Crystal  Symmetry  Case  Method  Remark  Result  experimental value
Cs2FI  P4/mbm  Te substituting for I, 1 in 8  DFT (LDA)  -  net spin magnetic moment per cell 1 μB; highest spin moment of any atom 0.722 μB  -
Hf4CN  Cmmm  -  DFT-PBE  -  formation enthalpy -1.0 eV per atom  -
palladium platinum telluride PdPtTe2  C2/m, no. 12  -  DFT-PBE  -  shortest interatomic distance d_min 2.615 angstrom  -
LaSO  Cmce, no. 64  point defect N_S, 8.33% N  DFT-PBEsol  -  highest spin moment of any atom 0.302 μB  -
TaWMoN3  P3m1  neutral N vacancy (next to 3 Ta and 3 W), 24-atom cell  DFT-PBE  -  density of states N(E) averaged over approximately E_F ± 0.4 eV 0.441 states/eV per atom  -
WSiC2  R3m, no. 160  -  WC  doubtful: it includes the strain energy of another functional's geometry  formation enthalpy 0.3 eV per atom  -
alpha-Ga2O3  -  point defect Ge_Ga, 25% Ge  DFT-PBEsol  doubtful  net spin magnetic moment per cell 0.366 μB; highest spin moment of any atom 0.095 μB  -
KNi2Se2  I4/mmm  (100) surface, 3.9 Å film  DFT-PBEsol  -  density of states N(E) averaged over approximately E_F ± 0.2 eV 0.783 states/eV per atom  -
scandium indium nitride Sc5InN6  C2/m, no. 12  -  optB88-vdW  doubtful: it includes the strain energy of another functional's geometry  formation enthalpy -1.8 eV per atom  -
CSi2  Cm, no. 8  -  DFT-PBEsol  -  density of states N(E) averaged over approximately E_F ± 0.4 eV 0.100 states/eV per atom  -
diamond cubic Si  Fd-3m, no. 227  (110) surface plane, 5.8 Å film, hydrogen-capped  DFT-PBE  doubtful: it includes the strain energy of another functional's geometry  γ (relative to bulk and molecular H2) 0.140 J/m2  -
CoCuAl2  Pmn21  -  DFT (LDA)  doubtful: it includes the strain energy of another functional's geometry  formation enthalpy -0.4 eV per atom  -
molybdenum nitride MoN  I4/mmm, no. 139  (110) surface plane, 6.0 Å film  DFT (LDA)  -  WF 3.9 eV  MoN (phase not stated): work function = 5.33 eV (capacitor top electrode material)
ordered AlAs0.75Sb0.25  P3m1, no. 156  point defect V_As^× (site 3 of 3), 32-atom cell, from the pure elements  DFT-PBEsol  -  formation energy E_f 3.4 eV  -
gallium aluminum phosphide GaAl2P3  Imm2, no. 44  (010) surface plane, 11.7 Å film  DFT-PBE  -  E_vac − E_CBM 4.2 eV  -
S  P3121, no. 152  point defect Sb_S, 1 in 27  PBEsol+D3  -  net spin magnetic moment per cell 1 μB; highest spin moment of any atom 0.288 μB  -